Calculated properties

DFT (PBEsol) predicts that FeAlGe (I4mm, no. 107) has an electronic density of states near the Fermi level (within about 0.2 eV) of 0.282 states/eV per atom, a ⟨v_F⟩ of 4.202 10⁵ m/s, a spin polarisation of the electronic states near the Fermi level of 51.02 %, a Voigt–Reuss–Hill shear modulus of 85.17 GPa, an E_VRH of 215.4 GPa and an elastic tensor component C11 of 215.4 GPa.
optB88-vdW gives CaRuCuSi₂ (I4̄m2, no. 119) ((001) in-plane biaxial strain of -1%) an electronic density of states near the Fermi level (within about 0.2 eV) of 0.548 states/eV per atom.
LDA (VWN) gives LuNi2 Laves phase (Fd-3m) an electronic density of states near the Fermi level (within about 0.2 eV) of 0.629 states/eV per atom.
OFR2 predicts that PtTa₂Te₆ (C2/m, no. 12) (2 GPa) has an electronic density of states near the Fermi level (within about 0.2 eV) of 0.420 states/eV per atom.